1. InGaSbP (P4/nmm): hybrid DFT (HSE06) (remark: doubtful) D(E) averaged from about 0.2 eV below to about 0.2 eV above EF 0.358 states/eV per atom
2. SrY2P (R-3m): DFT-PBEsol D(E) averaged from about 0.2 eV below to about 0.2 eV above EF 1.023 states/eV per atom, average Fermi velocity 2.352 10⁵ m/s, shear modulus (VRH average) 15.29 GPa, Hill-averaged Young's modulus 39.63 GPa, elastic stiffness constant C11 67.79 GPa, elastic stiffness constant C12 12.76 GPa
3. Ti2InAlC (P4/mmm): MS2 D(E) averaged from about 0.2 eV below to about 0.2 eV above EF 0.703 states/eV per atom
4. Rh3In (Pm-3m): rev-vdW-DF2 D(E) averaged from about 0.2 eV below to about 0.2 eV above EF 1.185 states/eV per atom, average Fermi velocity 2.868 10⁵ m/s
5. Al4Sn (I4/m): DFT-PBEsol D(E) averaged from about 0.2 eV below to about 0.2 eV above EF 0.433 states/eV per atom
6. BaSrCa2Li (P4/mmm), on the lattice of BaSrCa2Cu: hybrid DFT (HSE06) D(E) averaged from about 0.2 eV below to about 0.2 eV above EF 1.039 states/eV per atom
7. PtTe (R-3m), -1.2% uniaxial strain along [1-100]: r²SCAN+D3(BJ) D(E) averaged from about 0.2 eV below to about 0.2 eV above EF 0.443 states/eV per atom, average Fermi velocity 8.266 10⁵ m/s, E(ε) − E(0) 0.875 meV atom⁻¹, uniaxial normal stress (compression negative) -1.042 GPa
8. Ca2AuSb (P4/mmm): vdW-DF3-opt1 D(E) averaged from about 0.2 eV below to about 0.2 eV above EF 0.299 states/eV per atom, average Fermi velocity 6.677 10⁵ m/s
9. Ca3CoC4 (C2/m): DFT-PBEsol D(E) averaged from about 0.2 eV below to about 0.2 eV above EF 0.306 states/eV per atom
10. L12 Ti3Al: TM D(E) averaged from about 0.2 eV below to about 0.2 eV above EF 1.016 states/eV per atom, average Fermi velocity 2.202 10⁵ m/s
11. Zr2RuHg (P4/mmm): DFT (LDA) D(E) averaged from about 0.2 eV below to about 0.2 eV above EF 0.714 states/eV per atom, average Fermi velocity 3.339 10⁵ m/s
12. CrAl (Cmcm): PBEsol+SOC D(E) averaged from about 0.2 eV below to about 0.2 eV above EF 0.849 states/eV per atom, largest atomic spin magnetic moment 0.600 μB, maximum absolute m_orb over all atomic sites 0.004 μB
13. A15 V3Ir, uniaxial strain ε = +3% along [001]: DFT-PBEsol D(E) averaged from about 0.2 eV below to about 0.2 eV above EF 0.681 states/eV per atom, E(ε) − E(0) 14.53 meV atom⁻¹, uniaxial normal stress (compression negative) 11.40 GPa
14. Ti3SnH (Pm-3m): optB88-vdW D(E) averaged from about 0.2 eV below to about 0.2 eV above EF 1.257 states/eV per atom
15. ScPd2Zn (P4/mmm): DFT-PBEsol D(E) averaged from about 0.2 eV below to about 0.2 eV above EF 0.596 states/eV per atom, average Fermi velocity 4.013 10⁵ m/s, shear modulus (VRH average) 35.96 GPa, Hill-averaged Young's modulus 99.41 GPa, elastic stiffness constant C11 169.3 GPa, elastic stiffness constant C12 124.8 GPa
16. HfRu2Ti (P4/mmm): DFT (LDA) D(E) averaged from about 0.2 eV below to about 0.2 eV above EF 0.257 states/eV per atom
17. RhCu2Al (P4/mmm): DFT (r2SCAN) D(E) averaged from about 0.2 eV below to about 0.2 eV above EF 0.231 states/eV per atom, average Fermi velocity 6.790 10⁵ m/s, isotropically averaged Drude plasma energy 5.558 eV, Drude ħω_p (ab-plane component) 6.293 eV, ħω_p,c 3.673 eV, bulk resistivity × MFP, directional mean 12.90 10⁻¹⁶ Ω m²
18. Hf2ZrS3Te3 (P3m1): rVV10 D(E) averaged from about 0.2 eV below to about 0.2 eV above EF 0.294 states/eV per atom, shear modulus (VRH average) 19.72 GPa, Hill-averaged Young's modulus 49.23 GPa, elastic stiffness constant C11 90.57 GPa, elastic stiffness constant C12 19.62 GPa, elastic stiffness constant C13 13.41 GPa
19. PbGeTe4 (I422), biaxially strained by -0.5% in the (001) plane: DFT (r2SCAN) D(E) averaged from about 0.2 eV below to about 0.2 eV above EF 0.137 states/eV per atom, E(ε) − E(0) 0.454 meV atom⁻¹, ⟨σ∥⟩ (tension positive) -0.451 GPa
20. TaMoVCrC2 (P4mm), uniaxial strain ε = -2% along [110]: LDA+SOC D(E) averaged from about 0.2 eV below to about 0.2 eV above EF 0.564 states/eV per atom
21. GeSi4C (Imm2), on the lattice of SnSi4C: DFT (r2SCAN) D(E) averaged from about 0.2 eV below to about 0.2 eV above EF 0.026 states/eV per atom
22. LaScP2 (P4/mmm): DFT-PBEsol D(E) averaged from about 0.2 eV below to about 0.2 eV above EF 0.141 states/eV per atom, shear modulus (VRH average) 50.43 GPa, Hill-averaged Young's modulus 125.6 GPa, elastic stiffness constant C11 144.4 GPa, elastic stiffness constant C12 74.12 GPa, elastic stiffness constant C13 26.83 GPa
23. 1T-PdS2, at the lattice parameters of PdSe2: HSE06+D3(BJ) D(E) averaged from about 0.2 eV below to about 0.2 eV above EF 0.167 states/eV per atom, average Fermi velocity 3.854 10⁵ m/s
24. Ta4Cu3 (P6/mmm): DFT-PBEsol D(E) averaged from about 0.2 eV below to about 0.2 eV above EF 0.777 states/eV per atom, shear modulus (VRH average) 93.04 GPa, Hill-averaged Young's modulus 242.3 GPa, elastic stiffness constant C11 337.7 GPa, elastic stiffness constant C12 159.7 GPa, elastic stiffness constant C13 109.1 GPa
25. AgAl3 (P2/c): DFT (LDA) D(E) averaged from about 0.2 eV below to about 0.2 eV above EF 0.336 states/eV per atom
26. ScZr3 (P4/mmm), on the lattice of YZr3: hybrid DFT (HSE06) D(E) averaged from about 0.2 eV below to about 0.2 eV above EF 0.952 states/eV per atom, average Fermi velocity 2.711 10⁵ m/s
27. RuCuAl4 (P3m1): DFT (r2SCAN) D(E) averaged from about 0.2 eV below to about 0.2 eV above EF 0.527 states/eV per atom, isotropically averaged Drude plasma energy 6.383 eV, Drude ħω_p (ab-plane component) 6.769 eV, ħω_p,c 5.533 eV, bulk resistivity × MFP, directional mean 9.754 10⁻¹⁶ Ω m², basal-plane ρλ 8.677 10⁻¹⁶ Ω m²
28. 1T-NbSe2 (P-3m1), pressurized to 8 GPa: GFN1-xTB (tight binding) D(E) averaged from about 0.2 eV below to about 0.2 eV above EF 1.072 states/eV per atom, average Fermi velocity 2.597 10⁵ m/s
29. MgCuTe2 (Amm2): DFT (r2SCAN) D(E) averaged from about 0.2 eV below to about 0.2 eV above EF 0.414 states/eV per atom, average Fermi velocity 5.298 10⁵ m/s, isotropically averaged Drude plasma energy 3.840 eV, bulk resistivity × MFP, directional mean 20.94 10⁻¹⁶ Ω m²
30. CuAl3 (Pm-3n): hybrid DFT (HSE06) D(E) averaged from about 0.2 eV below to about 0.2 eV above EF 0.350 states/eV per atom
31. MgPd2Zn3 (P6/mmm): r²SCAN+rVV10 D(E) averaged from about 0.2 eV below to about 0.2 eV above EF 0.302 states/eV per atom
32. HfTi2Te6 (P-31m), biaxially strained by -2% in the (0001) plane: MS-B86bl D(E) averaged from about 0.2 eV below to about 0.2 eV above EF 0.424 states/eV per atom